Calculated properties

Formula, Space group, Case, Theory, Remark, Result
Hf2Zr3C2N3, I4/mmm, "(001) surface, 11.4 Å film", r²SCAN, -, density of states within about 0.2 eV of the Fermi energy 0.330 states/eV per atom
HfTi3P2, I4mm, -, r²SCAN, -, density of states within about 0.4 eV of the Fermi energy 0.554 states/eV per atom
tetragonal Ti2Ni2AlBi, I-42d, "(110) surface plane, 10.3 Å film", r²SCAN, -, E_vac − E_VBM 4.06 eV
hexagonal Cu2Si, P-62m, "Vac_Cu× defect (12-fold site), 27-atom cell, Si-rich", SevenNet-0 (machine-learned potential), -, defect formation energy 0.28 eV
Mg2Sc2MnS6, -, "film with its surfaces parallel to the (110) planes, about 10 Å thick (on the ordered crystal's own axes)", BLYP, -, E_vac − E_CBM 3.71 eV
monoclinic CsK3Au2Sb2, Pm, "K_i× defect, 32-atom cell", AM05, -, calculated largest energy gap near the Fermi level 0.825 eV; calculated occupied-unoccupied gap 0.000 eV
monoclinic Y2Sc3In3N8, C2/m, "Lu_Y defect, 1 in 4", DD-r2SCANH+SOC, -, calculated largest energy gap near the Fermi level 2.580 eV; calculated occupied-unoccupied gap 2.580 eV
tetragonal AgInS2, -, "Rh_In defect, 1 in 8", r²SCAN, -, unit-cell edge length a 5.902 Å; lattice parameter c 11.05 Å; average nearest-neighbor distance at the 4-coordinate dopant site 2.291 Å; relative change in mean atomic volume -2.299 %
triclinic Ta2Ru5Al3, P-1, "Al_Ru× defect (site 2 of 3), 30-atom cell", HSE06, -, density of states within about 0.4 eV of the Fermi energy 0.256 states/eV per atom
tetragonal Sc2SiO5, I41/amd, -, r²SCAN, -, average electron effective mass 0.79 m0
CdIn2Se4, Fmm2, "Pb substituting for In (site 2 of 2), 1 in 8", rVV10, -, calculated occupied-unoccupied gap 0.000 eV
Sr2Pt3AgAl4, P-4m2, "neutral Sr vacancy, 30-atom cell", HSE06, -, density of states within about 0.4 eV of the Fermi energy 0.407 states/eV per atom
monoclinic In2Ga4Te3S3, Cm, -, HSE06+D3(BJ), -, average electron effective mass 0.29 m0
cubic ScPdCuSn, F-43m, "(110) surface plane, 9.1 Å film", HSEsol, -, density of states within about 0.2 eV of the Fermi energy 0.269 states/eV per atom
rhombohedral PtPd2Ge4, R-3m, -, r2SCAN+SOC, -, calculated energy band gap 0.00 eV
triclinic Mg2Nb2O7, P-1, "Nb_i× defect, 44-atom cell, from the pure elements", r²SCAN, -, defect formation energy 2.19 eV
tetragonal SrMg4Ge3, P4/mmm, -, r²SCAN, -, atomic volume 22.6 Å^3/atom
YCoSn, Pnma, "(100) surface, 3.6 Å film", LDA, -, density of states within about 0.2 eV of the Fermi energy 0.457 states/eV per atom
hexagonal Mo2Rh3Co3, P-6m2, -, PBEsol, -, density of states within about 0.4 eV of the Fermi energy 0.836 states/eV per atom; spin polarization near the Fermi level -0.89 %; highest spin moment of any atom 0.578 μB
tetragonal Zr3TiRh4, P4/mmm, "(110) surface plane, 4.4 Å film", HSE06, doubtful, density of states within about 0.2 eV of the Fermi energy 0.631 states/eV per atom
tetragonal SrAuZn2Sn, I4mm, "Vac_Au× defect, 25-atom cell, from the pure elements", HSE06, doubtful: it includes the strain energy of another functional's geometry, defect formation energy 1.25 eV
tetragonal PbCdHg2Se4, I-42m, -, HSE06, -, enthalpy of mixing ΔH_mix from the I-42m end members PbCd3Se4 and PbHg3Se4 2.552 meV atom⁻¹
monoclinic BiS2, C2/m, "Sb_Bi defect (site 1 of 2), 1 in 12", r2SCAN+D3(BJ), -, unit-cell edge length a 15.76 Å; unit cell dimension b 4.015 Å; lattice parameter c 11.42 Å; average nearest-neighbor distance at the 5-coordinate dopant site 2.710 Å; relative change in mean atomic volume -0.112 %
rhombohedral ZrTiV3Ir, R3m, -, HSE06, -, density of states within about 0.4 eV of the Fermi energy 0.394 states/eV per atom; enthalpy of mixing ΔH_mix from the R-3m end members Zr2V3Ir and Ti2V3Ir 9.521 meV atom⁻¹